DFT results

r2SCAN predicts that an O atom (bonded to 1 In and 2 Ga; 3.34 Å from the defect) at an O vacancy holding one H (charge +1; as H on metal; the missing O was bonded to 2 In and 2 Ga; nearest metals Ga at 1.8 Å, In at 2.1 Å, Ga at 2.3 Å, In at 2.5 Å and In at 3.6 Å) in a-InGaZnO<sub>4</sub> (cooling rate 270 K/ps) (remark: not checked against measurements; a learned potential made the glass; without the cell's charged background, about 0.2 eV higher per unit of positive charge; with the core hole its sign may differ) has an O 1s binding energy shift without final-state effects, relative to the O average in the defect-free film of 0.19 eV and an initial-state ΔBE(O 1s) vs. the same atom without the defect of 0.07 eV.